First-principles data

Cl1 Cu1 In1 N1 (No. 160) was studied in PBE+D3(BJ), where its E_f equals 0.1 eV atom⁻¹.
As1 In4 Sb3 (No. 156) (on the lattice of Ga4Sb3As) was studied in GGA-PBEsol, where its average DOS within approximately ±0.2 eV of the Fermi level equals 0.031 states/eV per atom.
Within PET-OMat-S+D3(BJ) (machine-learned potential), Al1 In5 N6 (No. 157) is found to have an average volume per atom of 15 Å^3/atom.
willemite-II Si3N4 (I-43d) was studied in MS2, where its theoretical band gap equals 4.4 eV. Measurements on Si3N4 (amorphous) find a band gap of 5.0 eV (298 K).